* SiBr2Cl2 on a tetragonal MoSi2(110) surface terminated by both Mo and Si atoms: detailed balance with unit sticking on RPBE//rev-vdW-DF2 (remark: the same calculation in rev-vdW-DF2 missed its lab check on binding energies) log10 of the desorption rate constant in s⁻¹ (200 °C) 9.4, log10 of the desorption rate constant in s⁻¹ (300 °C) 10.7, log10 of the desorption rate constant in s⁻¹ (400 °C) 11.5
* BH2F adsorbed on Mo(321): detailed balance with unit sticking on r2SCAN+rVV10//rev-vdW-DF2 (remark: the same calculation in rev-vdW-DF2 missed its lab check on binding energies) log10 of the desorption rate constant in s⁻¹ (200 °C) -6.8, log10 of the desorption rate constant in s⁻¹ (300 °C) -2.7, log10 of the desorption rate constant in s⁻¹ (400 °C) 0.1